Compound; Case; Theory; Remark; Result
Si(100)-(2×1), with one F on each dimer atom; "Si atom (in C6H16NSi; bonded to 2 H and N, and to F of the surface) of reacted SiH3(NiPr2) (split into C6H16FNSi (with F from the slab, with no bond to the surface) and H (on Si)), coverage 0.85 per nm²"; r2SCAN ΔSCF on r2SCAN+rVV10 geometries; "not checked against measurements; other products may be lower"; "Si 2p3/2 photoelectron binding-energy shift ΔE_b, taking Si bonded to 3 H and N in gaseous SiH3(NiPr2) as zero 0.69 eV; initial-state term of the Si 2p3/2 core-level shift versus Si with 3 H and N neighbours in SiH3(NiPr2) vapour 1.66 eV; screening contribution to the Si 2p3/2 CLS relative to gas-phase SiH3(NiPr2) (Si bonded to 3 H and N) -0.97 eV"
H-precovered Mo(110) (11.4 H per nm²) with adsorbed Mo(CH2CHCHCH2)3; A = 1.75 nm²; rev-vdW-DF2; -; "q_ads (Bader) -2.13 e; ΔΦ (after minus before adsorption) -1.01 eV; upper end of the adsorbate's harmonic vibrational spectrum 3108 1/cm"
fluorinated cubic bixbyite In2O3(111) with F density 10.1 nm⁻²; etch step *InF4 + *O + HF(g) + H2O(g) → *InF4-F + *O-H + H2O(g) (HF splitting its H-F bond over InF4 and O, with H2O as the proton's relay), in-plane cell area of 1.78 nm²; r2SCAN+rVV10; "one edge is a state of the slab's back; the surface has many forms, and lower ones may exist"; "E_HOMO (slab, before reaction, vs. vacuum) -7.67 eV; slab LUMO energy vs. vacuum before the reaction step -6.16 eV"
distorted form of the adsorbate-free c-TaN(100) surface; "surface Ta atom (bonded to H and 5 N; 0.7 Å below the adsorbate-free surface's top heavy atom; one of 2 alike) beside intact adsorbed SiH2(NHtBu)2, surface concentration Γ = 0.65 nm⁻²"; r2SCAN ΔSCF on r2SCAN+rVV10 geometries; "its lab check passed, but had no case like this; the thin slab distorts; the surface is metastable, as it has a lower form; the slab is probably too thin, so it may be 0.4 eV off"; "binding energy offset of the tantalum 4f7/2 photoemission peak from the substrate's own peak -0.31 eV; initial-state contribution to the substrate-referenced tantalum 4f7/2 binding-energy shift -0.44 eV; final-state component of the Ta 4f7/2 CLS (referenced to the substrate line) 0.13 eV"
α-cristobalite SiO2(101) with 4.9 NH2 per nm²; etch step (*O)3Si(NH2) + HF(g) → (*O)2SiF(NH2) + *OH (HF breaking the Si-O back bond), 1.63 nm² cell; HSE06-D3(BJ)//r2SCAN+rVV10 with a CCSD(T) cluster correction; "r2SCAN+rVV10 missed its lab check on barriers; a higher saddle may lie on the way; the saddle covers only a later part of the step; the surface is metastable, as it has a lower form"; "energy barrier from the adsorbed reactants to the transition state 1.54 eV; E_TS (relative to separated reactants) 0.90 eV"
SiH3N(CH3)2 adsorbed on Si-terminated Mo3Si(110) precovered with 5.9 I per nm²; 1.35 nm² cell; rev-vdW-DF2; "a rough estimate, and no saddle; the path's top lies elsewhere"; energy barrier for the molecule to penetrate the adlayer, relative to the gas phase 1.00 eV
V_Al near the SiO2/Al0.25Ga0.75N interface on the polar faces of Al0.25Ga0.75N; Al0.25Ga0.75N side of interface 1 (metal face (0001), against SiO2), 3.1 Å deep, coordinated by 4 N; HSE06 hybrid DFT; "one site in one model; the defect moves or rebonds away from this site"; "net spin moment of the cell at charge +4 1 Bohr magnetons; shortest N-N distance across the vacancy in charge state +4 1.26 Å; Hirshfeld spin moment of the N atom carrying the most spin, charge state +4 0.81 Bohr magnetons"
tetragonal (P42/nmc) ZrO2 co-doped with 12.5 at.% Sc and 6.25 at.% Mo (cation basis); stress-free, Zr26Sc4Mo2O64 SQS supercell, one configuration; HSE06 on r2SCAN+rVV10 geometries; not checked against measurements; "E_HOMO − E_HOMO(polar Pca2_1 phase), anion-aligned -0.17 eV; conduction-band-minimum shift from the polar Pca21 phase's value, anion-aligned 0.39 eV"
[Ce(C3H2O4)2(H2O)4] in water; "square antiprismatic, singlet, ligand bound by 4 carboxyl O; ligand, in any protonation state: malonate"; B3LYP-D4/C-PCM with no outer waters; -; "r(O–H) for the most positive H 0.971 Å; zero-point vibrational energy (ZPVE) 533.5 kJ mol⁻¹; ligancy of Ce 8"
Si–C bond breaking by F⁻ in aqueous solution for SiF3–CH2F, a cluster model of an unexposed or plasma-treated low-k dielectric film; 1 M etchant, 3 more waters treated explicitly, associative channel, distinct from the lowest-lying path found; ωB97M-V/C-PCM//B3LYP-D4; "this method missed its lab check; rough, as a constrained structure stands in for a saddle"; overall free-energy barrier ΔG‡ (25 °C, largest climb from the reactants or any earlier minimum) 123.8 kJ mol⁻¹
zinc-blende GaSb; Si on the Sb site complexed with a Sb monovacancy, charge 0, C1 symmetry, local vibrational mode: the 2nd highest of 3; r2SCAN meta-GGA; -; "mode kinetic energy fraction on the defect Si 0.80; fraction of the mode's kinetic energy on a Ga atom 2.43 Å from the defect's Si atom (larger fraction of 2 such atoms) 0.10; kinetic energy fraction of the mode localized on the smaller contributor of the 2 Ga neighbors at 2.43 Å from the defect Si 0.09; angular deviation from ⟨110⟩ of the motion of the silicon atom in the defect 5 degrees"
metal-insulator-metal stack (monoclinic HfO2(001), Ti3AlC(001) electrodes); "C atom (bonded to 5 Ti at 2.02 to 2.09 Å and 1 Al at 2.07 Å; bonded to the added Al; 2.1 Å into the electrode from the electrode's outer plane) at Al on Ti's site (in the electrode's outer plane) in a stack"; PBEsol ΔSCF on r2SCAN geometries; "atoms' shifts narrowly missed their lab check; one small model of the interface; the stack's own moments are left out"; "C 1s BE (vs. E_F, calibrated to one measured line) 282.37 eV; ΔBE of C 1s (reference: mean line inside the electrode, defect absent) 0.03 eV; initial-state term of the C 1s XPS chemical shift, measured from the mean peak position within the electrode of the model without the defect 0.04 eV; C 1s final-state shift vs. the mean peak position in the electrode interior in the absence of the defect -0.01 eV"
the reaction Al(acac)I2* → Al(acac)I* + I* on Al-terminated Ni2Al3(10-11); acac: acetylacetonate; optB88-vdW//rev-vdW-DF2; this method puts whole depositions too far uphill; reaction energy E_rxn, non-interacting separate adsorbates -0.73 eV
thermal ALD of Ni on Ni(111) from Ni(EtCp)2, then O2, then CH3OH; doses: 10 Pa for 2 s then 100 Pa for 10 s then 100 Pa for 10 s, with 5 s purges; a mean-field microkinetic model on r2SCAN+rVV10//rev-vdW-DF2 (worse than guessing on published processes); "this model missed its lab check; the model has no sink for the precursor's carbon, so any that stays limits growth; saturation is unsure, as dense layers rebuild the surface; no growth of Ni; that may be false, as this functional puts deposition too far uphill"; net Ni gain per ALD cycle at a substrate temperature of 200 °C 0.11 atoms/nm²
Ge–Ge bond scission by NH2O⁻ in water for the germanium model cluster Ge(GeH3)2(OH)–GeH3; plus 3 explicit H2O, etchant conc. 1 M, proceeding associatively; PBE0-D3(BJ)/SMD//B3LYP-D4; "this method missed its lab check; no saddle was found, so a constrained structure stands in for it"; Gibbs free energy ΔG at 25 °C of the second transition state, in which the Ge–Ge bond breaks, referenced to infinitely separated reactants 70.6 kJ mol⁻¹
the aqueous cleavage of the Si-N bond of SiF3-NHSiH3 (a cluster model of silicon nitride) by acid hydrolysis with H3O⁺; no further explicit waters, etchant at 1 mol/L, associative path; ωB97M-V/C-PCM//B3LYP-D4; "this method missed its lab check; the change with temperature is unreliable; with so few waters the barrier may be far off; ωB97M-V's Si-N barriers are far below those from measured etch rates"; "decadic logarithm of the Eyring–Polanyi rate per bond in s⁻¹ at 80 °C with etchant at 1 mol dm⁻³ -1.1; decadic logarithm of the Eyring–Polanyi rate per bond in s⁻¹ at 160 °C with etchant at 1 mol dm⁻³ 1.7"